the aqueous conversion of [Ag(C2O4)(H2O)2]⁻ (roughly tetrahedral, singlet, ligand bound by 2 carboxyl O) to [Ag(C2O4)(H2O)]⁻ (trigonal planar, singlet, ligand bound by 2 carboxyl O), balanced by liquid water; ligand, in any protonation state: oxalate
functional: ωB97M-V/SMD//B3LYP-D4 with no outer waters
remark: not checked against measurements
standard-state Gibbs free energy change (25 °C): -4.5 kJ/mol

aqueous conversion of [Bi(C6H5N3)(H2O)8]³⁺ (tricapped trigonal prismatic, singlet, ligand bound by 1 ring N, protonated at ring N) to [Bi(C6H5N3)(H2O)6]³⁺ (capped trigonal prismatic, singlet, ligand bound by 1 ring N, protonated at ring N), balanced by liquid water; ligand, in any protonation state: benzotriazole
functional: r2SCAN-D4/SMD//B3LYP-D4 with no outer waters
remark: not checked against measurements
standard-state Gibbs free energy change (25 °C): 8.4 kJ/mol

aqueous conversion of [VO(O2)(OH)(H2O)2] (trigonal prismatic, singlet, ligand bound by 2 O) to [VO(O2)(OH)(H2O)3] (pentagonal bipyramidal, singlet, ligand bound by 2 O), balanced by liquid water; ligand, in any protonation state: peroxide
functional: ωB97M-V/SMD//B3LYP-D4 with 12 explicit outer waters and a learned potential's vibrations
remark: not checked against measurements; unsure by about 10 kJ/mol
standard-state Gibbs free energy change (25 °C): 22.0 kJ/mol

aqueous conversion of [Sn(OH)(H2O)5]³⁺ (octahedral, singlet) to [Sn(OH)(H2O)6]³⁺ (pentagonal bipyramidal, singlet), balanced by liquid water
functional: LC-ωPBE-D3(BJ)/SMD//B3LYP-D4 with no outer waters
remark: not checked against measurements
standard-state Gibbs free energy change (25 °C): 14.2 kJ/mol

aqueous conversion of [ScCl(OH)(H2O)4]⁺ (octahedral, singlet) to [ScCl(OH)(H2O)5]⁺ (pentagonal bipyramidal, singlet), balanced by liquid water
functional: ωB97M-V/SMD//B3LYP-D4 with 12 explicit outer waters and a learned potential's vibrations
remark: not checked against measurements; unsure by about 10 kJ/mol
standard-state Gibbs free energy change (25 °C): 3.0 kJ/mol

the aqueous conversion of [Ti(C4H3O5)(OH)(H2O)2] (distorted octahedral, singlet, ligand bound by 1 alcohol O and 2 carboxyl O) to [Ti(C4H5O5)(OH)3] (octahedral, singlet, ligand bound by 1 alcohol OH and 2 carboxyl O, protonated at carboxyl O and coordinated alcohol O), balanced by liquid water; ligand, in any protonation state: L-malate
functional: LC-ωPBE-D3(BJ)/SMD//B3LYP-D4 with no outer waters
remark: not checked against measurements
standard-state Gibbs free energy change (25 °C): 10.8 kJ/mol

aqueous conversion of [MoOCl2(H2O)3] (distorted octahedral, singlet) to [MoCl2(OH)2(H2O)2] (octahedral, triplet), balanced by liquid water
functional: ωB97M-V/SMD//B3LYP-D4 with no outer waters
remark: not checked against measurements
standard-state Gibbs free energy change (25 °C): 4.7 kJ/mol

aqueous conversion of [Fe(NH3)6]³⁺ (octahedral, doublet) to [Fe(NH3)6]³⁺ (octahedral, sextet)
functional: ωB97M-V/SMD//B3LYP-D4 with 12 explicit outer waters and a learned potential's vibrations
remark: not checked against measurements; unsure by about 10 kJ/mol
standard-state Gibbs free energy change (25 °C): 20.0 kJ/mol

aqueous conversion of [Cd(HPO4)(H2O)5] (distorted octahedral, singlet, ligand bound by 1 phosphoryl O, protonated at phosphoryl O) to [Cd(HPO4)(H2O)4] (trigonal bipyramidal, singlet, ligand bound by 1 phosphoryl O, protonated at phosphoryl O), balanced by liquid water; ligand, in any protonation state: phosphate
functional: r2SCAN-D4/SMD//B3LYP-D4 with no outer waters
remark: not checked against measurements
standard-state Gibbs free energy change (25 °C): -0.8 kJ/mol

aqueous conversion of [Bi(H3SiO4)(H2O)7]²⁺ (dodecahedral, singlet, ligand bound by 1 O, protonated at O ×3) to [Bi(H3SiO4)(H2O)5]²⁺ (pentagonal pyramidal, singlet, ligand bound by 1 O, protonated at O ×3), balanced by liquid water; ligand, in any protonation state: silicate
functional: LC-ωPBE-D3(BJ)/SMD//B3LYP-D4 with no outer waters
remark: not checked against measurements
standard-state Gibbs free energy change (25 °C): -12.5 kJ/mol

the aqueous conversion of [Mn(HO2)2(H2O)4]⁺ (octahedral, quintet, ligand bound by 2 O, protonated at O ×2) to [Mn(HO2)(H2O2)(OH)(H2O)3]⁺ (octahedral, quintet, ligand bound by 1 O and 1 OH, protonated at O ×2 and coordinated O), balanced by liquid water; ligand, in any protonation state: peroxide
functional: r2SCAN-D4/SMD//B3LYP-D4 with no outer waters
remark: not checked against measurements
standard-state Gibbs free energy change (25 °C): 21.3 kJ/mol

aqueous conversion of [Ce(C3H2O4)(H2O)8]⁺ (capped square antiprismatic, doublet, ligand bound by 1 carboxyl O) to [Ce(C3H2O4)(H2O)5]⁺ (capped trigonal prismatic, doublet, ligand bound by 2 carboxyl O), balanced by liquid water; ligand, in any protonation state: malonate
functional: ωB97M-V/SMD//B3LYP-D4 with 12 explicit outer waters and a learned potential's vibrations
remark: not checked against measurements; unsure by about 10 kJ/mol
standard-state Gibbs free energy change (25 °C): 7.0 kJ/mol

aqueous conversion of [Mn(C2H4NO2)(H2O)4]⁺ (octahedral, sextet, ligand bound by 1 amine N and 1 carboxyl O) to [Mn(C2H4NO2)(H2O)3]⁺ (trigonal bipyramidal, sextet, ligand bound by 1 amine N and 1 carboxyl O), balanced by liquid water; ligand, in any protonation state: glycinate
functional: PBE0-D3(BJ)/SMD//B3LYP-D4 with no outer waters
remark: not checked against measurements
standard-state Gibbs free energy change (25 °C): 8.1 kJ/mol

aqueous conversion of [Ce(C2O4)(H2O)6]²⁺ (square antiprismatic, singlet, ligand bound by 2 carboxyl O) to [Ce(C2HO4)(OH)(H2O)6]²⁺ (dodecahedral, singlet, ligand bound by 1 carboxyl O, protonated at carboxyl O), balanced by liquid water; ligand, in any protonation state: oxalate
functional: PBE0-D3(BJ)/SMD//B3LYP-D4 with no outer waters
remark: not checked against measurements
standard-state Gibbs free energy change (25 °C): 18.1 kJ/mol

the aqueous conversion of [Hg(C2H5NO2)(OH)]⁺ (distorted T-shaped, singlet, ligand bound by 1 amine N and 1 carboxyl O, protonated at carboxyl O) to [Hg(C2H5NO2)(OH)(H2O)]⁺ (T-shaped, singlet, ligand bound by 1 carboxyl O, protonated at amine N), balanced by liquid water; ligand, in any protonation state: glycinate
functional: r2SCAN-D4/SMD//B3LYP-D4 with no outer waters
remark: not checked against measurements
standard-state Gibbs free energy change (25 °C): 3.1 kJ/mol

aqueous conversion of [MoOF(OH)3]⁻ (distorted square pyramidal, doublet) to [MoOF(OH)3(H2O)]⁻ (octahedral, doublet), balanced by liquid water
functional: PBE0-D3(BJ)/SMD//B3LYP-D4 with no outer waters
remark: not checked against measurements
standard-state Gibbs free energy change (25 °C): 21.0 kJ/mol

aqueous conversion of [Au(C2H3N3)(OH)] (linear, singlet, ligand bound by 1 ring N, protonated at ring N) to [Au(C2H2N3)(H2O)] (linear, singlet, ligand bound by 1 ring N), balanced by liquid water; ligand, in any protonation state: 1,2,4-triazole
functional: ωB97M-V/SMD//B3LYP-D4 with no outer waters
remark: not checked against measurements
standard-state Gibbs free energy change (25 °C): 3.9 kJ/mol

the aqueous conversion of [Fe(C2H3N3)(H2O)5]²⁺ (octahedral, quintet, ligand bound by 1 ring N, protonated at ring N) to [Fe(C2H3N3)(H2O)4]²⁺ (trigonal bipyramidal, quintet, ligand bound by 1 ring N, protonated at ring N), balanced by liquid water; ligand, in any protonation state: 1,2,4-triazole
functional: PBE0-D3(BJ)/SMD//B3LYP-D4 with no outer waters
remark: not checked against measurements
standard-state Gibbs free energy change (25 °C): 19.2 kJ/mol

the aqueous conversion of [Zn(C2H3N3)2(H2O)4]²⁺ (octahedral, singlet, ligand bound by 2 ring N, protonated at ring N ×2) to [Zn(C2H3N3)2(H2O)3]²⁺ (trigonal bipyramidal, singlet, ligand bound by 2 ring N, protonated at ring N ×2), balanced by liquid water; ligand, in any protonation state: 1,2,4-triazole
functional: ωB97M-V/SMD//B3LYP-D4 with 12 explicit outer waters and a learned potential's vibrations
remark: not checked against measurements; unsure by about 10 kJ/mol
standard-state Gibbs free energy change (25 °C): 13.0 kJ/mol

aqueous conversion of [TeCl3(OH)(H2O)] (distorted square pyramidal, singlet) to [TeCl3(OH)(H2O)2] (octahedral, singlet), balanced by liquid water
functional: r2SCAN-D4/SMD//B3LYP-D4 with no outer waters
remark: not checked against measurements
standard-state Gibbs free energy change (25 °C): 8.5 kJ/mol

aqueous conversion of [Cu(HSO4)(H2O)3] (distorted seesaw, singlet, ligand bound by 1 sulfuryl O, protonated at sulfuryl O) to [Cu(HSO4)(H2O)2] (T-shaped, singlet, ligand bound by 1 sulfuryl O, protonated at sulfuryl O), balanced by liquid water; ligand, in any protonation state: sulfate
functional: r2SCAN-D4/SMD//B3LYP-D4 with no outer waters
remark: not checked against measurements
standard-state Gibbs free energy change (25 °C): 1.4 kJ/mol

aqueous conversion of [ZrF(H2O)7]³⁺ (square antiprismatic, singlet) to [ZrF(H2O)8]³⁺ (tricapped trigonal prismatic, singlet), balanced by liquid water
functional: ωB97M-V/SMD//B3LYP-D4 with 12 explicit outer waters and a learned potential's vibrations
remark: not checked against measurements; unsure by about 10 kJ/mol
standard-state Gibbs free energy change (25 °C): 39.0 kJ/mol

aqueous conversion of [Mg(H2O)6]²⁺ (octahedral, singlet) to [Mg(H2O)5]²⁺ (trigonal bipyramidal, singlet), balanced by liquid water
functional: PBE0-D3(BJ)/SMD//B3LYP-D4 with no outer waters
remark: not checked against measurements
standard-state Gibbs free energy change (25 °C): 16.6 kJ/mol

aqueous conversion of [Cu(C2H3O2)2(H2O)3] (square pyramidal, doublet, ligand bound by 2 carboxyl O) to [Cu(C2H3O2)2(H2O)4] (octahedral, doublet, ligand bound by 2 carboxyl O), balanced by liquid water; ligand, in any protonation state: acetate
functional: ωB97M-V/SMD//B3LYP-D4 with 12 explicit outer waters and a learned potential's vibrations
remark: not checked against measurements; unsure by about 10 kJ/mol
standard-state Gibbs free energy change (25 °C): 3.0 kJ/mol

aqueous conversion of [Mn(HPO4)(H2O)5] (octahedral, sextet, ligand bound by 1 phosphoryl O, protonated at phosphoryl O) to [Mn(HPO4)(H2O)4] (trigonal bipyramidal, sextet, ligand bound by 1 phosphoryl O, protonated at phosphoryl O), balanced by liquid water; ligand, in any protonation state: phosphate
functional: PBE0-D3(BJ)/SMD//B3LYP-D4 with no outer waters
remark: not checked against measurements
standard-state Gibbs free energy change (25 °C): 5.4 kJ/mol

the aqueous conversion of [Co(C2H7NO)2(H2O)2]²⁺ (octahedral, quartet, ligand bound by 2 alcohol OH and 2 amine N, protonated at coordinated alcohol O ×2) to [Co(C2H7NO)2(H2O)3]²⁺ (octahedral, quartet, ligand bound by 1 alcohol OH and 2 amine N, protonated at alcohol O and coordinated alcohol O), balanced by liquid water; ligand, in any protonation state: ethanolamine
functional: r2SCAN-D4/SMD//B3LYP-D4 with no outer waters
remark: not checked against measurements
standard-state Gibbs free energy change (25 °C): 18.0 kJ/mol

the aqueous conversion of [Ru(C5H10NO2S)(H2O)3]²⁺ (octahedral, doublet, ligand bound by 1 amine N, 1 carboxyl O and 1 thioether S) to [Ru(C5H11NO2S)(OH)(H2O)3]²⁺ (octahedral, doublet, ligand bound by 1 amine N and 1 thioether S, protonated at carboxyl O), balanced by liquid water; ligand, in any protonation state: L-methioninate
functional: r2SCAN-D4/SMD//B3LYP-D4 with no outer waters
remark: not checked against measurements
standard-state Gibbs free energy change (25 °C): 25.1 kJ/mol

aqueous conversion of [PbCl(OH)(H2O)2] (seesaw, singlet) to [PbCl(OH)(H2O)] (trigonal pyramidal, singlet), balanced by liquid water
functional: PBE0-D3(BJ)/SMD//B3LYP-D4 with no outer waters
remark: not checked against measurements
standard-state Gibbs free energy change (25 °C): -7.7 kJ/mol

aqueous conversion of [Ni(SO4)2(H2O)4]²⁻ (octahedral, triplet, ligand bound by 2 sulfuryl O) to [Ni(SO4)2(H2O)3]²⁻ (octahedral, triplet, ligand bound by 3 sulfuryl O), balanced by liquid water; ligand, in any protonation state: sulfate
functional: r2SCAN-D4/SMD//B3LYP-D4 with no outer waters
remark: not checked against measurements
standard-state Gibbs free energy change (25 °C): 10.4 kJ/mol

the aqueous conversion of [Cu(C4H13N3)(H2O)2]²⁺ (square pyramidal, doublet, ligand bound by 3 amine N) to [Cu(C4H13N3)(H2O)3]²⁺ (octahedral, doublet, ligand bound by 3 amine N), balanced by liquid water; ligand, in any protonation state: diethylenetriamine
functional: LC-ωPBE-D3(BJ)/SMD//B3LYP-D4 with no outer waters
remark: not checked against measurements
standard-state Gibbs free energy change (25 °C): 9.1 kJ/mol

aqueous conversion of [Zn(C2H3N3)2(H2O)4]²⁺ (octahedral, singlet, ligand bound by 2 ring N, protonated at ring N ×2) to [Zn(C2H3N3)2(H2O)2]²⁺ (tetrahedral, singlet, ligand bound by 2 ring N, protonated at ring N ×2), balanced by liquid water; ligand, in any protonation state: 1,2,4-triazole
functional: ωB97M-V/SMD//B3LYP-D4 with no outer waters
remark: not checked against measurements
standard-state Gibbs free energy change (25 °C): -1.2 kJ/mol

aqueous conversion of [FeCl2(H2O)4] (octahedral, quintet) to [FeCl2(H2O)2] (tetrahedral, quintet), balanced by liquid water
functional: LC-ωPBE-D3(BJ)/SMD//B3LYP-D4 with no outer waters
remark: not checked against measurements
standard-state Gibbs free energy change (25 °C): -16.2 kJ/mol